Computed values

With r²SCAN, we obtain for Al-site As in the core of the 90° Al-core Shockley partial in cubic AlAs (aluminum arsenide) (space group F-43m, no. 216) (Burgers vector 1/6⟨112⟩, line along ⟨110⟩, glide plane (111), core structure: glide set, with the double-period reconstruction, one defect per 16.1 Å of line) a nearest-neighbour distance of As in the bulk, charge state +1 of 2.55 Å, a q_Löwdin(As), bulk, defect charge +1 of 0.25 e and a Hirshfeld moment on the As atom in the bulk crystal (q = +1) of 0.07 μB.
Calculations on the band of the antisymmetric B-H stretch of BH2 bonded to two Ge (one mode per cell) at the reacting site after the step B2H6(g) → BH3* + BH3(g) (at two bonded surface atoms (bare Ge and bare Ge)) on otherwise hydrogen-covered germanium (110) face (computational cell 1.4 nm² in area) with rev-vdW-DF2 (remark: not checked against measurements; the product may have lower forms) yield an IIR per cell (E ⊥ surface) of 2.6 km/mol.